formula & symmetry & system & method & remark & result \\
\hline
ordered Ga₁.₅Al₀.₅NSb & P3m1 & - & DFT (LDA) & - & DOS within ~0.2 eV of EF 0.350 states/eV per atom \\
BaLaZn2Si2 & P-3m1 & +2% biaxial strain in the (0001) plane, other dimensions held & DFT-PBEsol & - & DOS within ~0.2 eV of EF 0.630 states/eV per atom; E(ε) − E(0) 9.604 meV/atom; mean in-plane stress σ∥ (positive = tensile) 3.084 GPa \\
Ni₂Te & Cmcm & +1% biaxial strain in the (010) plane & DFT-HSE06 & - & DOS within ~0.2 eV of EF 0.533 states/eV per atom \\
L12 ZrPt₃ & - & - & MS-B86bl & - & DOS within ~0.2 eV of EF 0.128 states/eV per atom \\
HfNb₂C & Cmmm & - & DFT-r2SCAN & - & DOS within ~0.2 eV of EF 0.481 states/eV per atom; average Fermi velocity 4.012 10⁵ m/s; directionally averaged bare plasma frequency 4.100 eV; direction-averaged ρλ 14.68 10⁻¹⁶ Ω m² \\
Ru₂Cu & R32 & on the lattice of Ru2Pt & r²SCAN+D3(BJ)+SOC & - & DOS within ~0.2 eV of EF 1.353 states/eV per atom \\
Ru₃CuAl₂ & P4/mmm & - & HSEsol+SOC & - & DOS within ~0.2 eV of EF 0.779 states/eV per atom \\
V₅Ge & Cmmm & at 15 GPa & DFT (LDA) & - & DOS within ~0.2 eV of EF 0.862 states/eV per atom \\
Ni2Cu3 & R-3m & - & TM & - & DOS within ~0.2 eV of EF 0.650 states/eV per atom; spin polarization near the Fermi level -22.72 %; largest atomic spin magnetic moment 0.246 μB \\
LaAuGa₆ & P4/mmm & at 15 GPa & DFT-r2SCAN & - & DOS within ~0.2 eV of EF 0.235 states/eV per atom \\
RbNaZnF₆ & P312 & on the lattice of RbNaHgF6 & WC & doubtful: a missing or small moment may come from starting with too little spin, or none & DOS within ~0.2 eV of EF 1.674 states/eV per atom \\
SrMn₂Bi₂ & I4/mmm & at 0.5 GPa & DFT-PBEsol & - & DOS within ~0.2 eV of EF 0.185 states/eV per atom; largest atomic spin magnetic moment 3.745 μB \\
ordered Nb₀.₂₅Ta₀.₇₅ & P4/mmm & - & r²SCAN+rVV10 & - & DOS within ~0.2 eV of EF 1.313 states/eV per atom; average Fermi velocity 5.338 10⁵ m/s \\
VAuAl & P6₃/mmc & - & DFT-PBEsol & not the ground state & DOS within ~0.2 eV of EF 1.095 states/eV per atom; spin polarization near the Fermi level 27.86 %; shear modulus (VRH average) 64.39 GPa; E_Hill 168.3 GPa; C11 257.6 GPa; C12 114.3 GPa \\
B₃N₂As & P3m1 & at 6 GPa & LAK & - & DOS within ~0.2 eV of EF 0.060 states/eV per atom \\
Ti₂SiC & P4/mmm & -0.5% uniaxial strain along [100] & DFT-HSE06 & - & DOS within ~0.2 eV of EF 0.103 states/eV per atom; E(ε) − E(0) 0.296 meV/atom; uniaxial stress (tension positive) -1.440 GPa \\
WMo₂Al & Ama2 & - & SCAN & - & DOS within ~0.2 eV of EF 0.444 states/eV per atom \\
AgIn₂BiS₂ & I-4m2 & - & DFT-PBEsol & - & DOS within ~0.2 eV of EF 0.169 states/eV per atom; shear modulus (VRH average) 12.34 GPa; E_Hill 34.22 GPa; C11 75.39 GPa; C12 37.14 GPa; C13 43.79 GPa \\
Hf₃CN₂ & Immm & on the lattice of Hf3BN2 & DFT (LDA) & - & DOS within ~0.2 eV of EF 0.269 states/eV per atom \\
ordered Zr₀.₂₅Ti₀.₇₅Au & P4mm & - & DFT-r2SCAN & - & DOS within ~0.2 eV of EF 0.513 states/eV per atom \\
eta-Ti₃N₂ & - & at 20 GPa & DFT-PBEsol & - & DOS within ~0.2 eV of EF 0.468 states/eV per atom \\
Zn₂Pt₅Cu & I4/mmm & - & r²SCAN+SOC & doubtful & DOS within ~0.2 eV of EF 0.535 states/eV per atom \\
Nb₂Si & I4/mcm & - & MS2 & - & DOS within ~0.2 eV of EF 0.661 states/eV per atom \\
ordered Mg₀.₅Zn₀.₅IrGa & P-3m1 & - & DFT-HSE06 & - & DOS within ~0.2 eV of EF 0.296 states/eV per atom; shear modulus (VRH average) 40.50 GPa; E_Hill 111.8 GPa; C11 267.4 GPa; C12 129.7 GPa; C13 95.72 GPa \\